Relaxed structures from a DFT study of a free-standing 4.94 nm thick (110) film of W (Im-3m); 22 atomic layers

They can include metastable forms, forms that only their symmetry keeps from distorting, and reference structures, such as a clean host or a free molecule. Many lattices were held, and may come from another functional.

A film (22 W atoms), relaxed in PBEsol:
22
Lattice="2.7477 0 0 -0.9159 2.5906 0 0 0 62.1" pbc="T T F"
W 0.916 1.295 7.772
W 0 0 9.917
W 0.916 1.295 12.146
W 0 0 14.369
W 0.916 1.295 16.593
W 0 0 18.815
W 0.916 1.295 21.04
W 0 0 23.267
W 0.916 1.295 25.488
W 0 0 27.713
W 0.916 1.295 29.939
W 0 0 32.161
W 0.916 1.295 34.387
W 0 0 36.612
W 0.916 1.295 38.833
W 0 0 41.06
W 0.916 1.295 43.285
W 0 0 45.507
W 0.916 1.295 47.731
W 0 0 49.954
W 0.916 1.295 52.183
W 0 0 54.328

A film (22 W atoms), relaxed in r2SCAN:
22
Lattice="2.7477 0 0 -0.9159 2.5906 0 0 0 62.1" pbc="T T F"
W 0.916 1.295 7.571
W 0 0 9.732
W 0.916 1.295 11.986
W 0 0 14.228
W 0.916 1.295 16.473
W 0 0 18.715
W 0.916 1.295 20.959
W 0 0 23.202
W 0.916 1.295 25.443
W 0 0 27.686
W 0.916 1.295 29.929
W 0 0 32.171
W 0.916 1.295 34.414
W 0 0 36.657
W 0.916 1.295 38.898
W 0 0 41.141
W 0.916 1.295 43.385
W 0 0 45.627
W 0.916 1.295 47.872
W 0 0 50.114
W 0.916 1.295 52.368
W 0 0 54.529
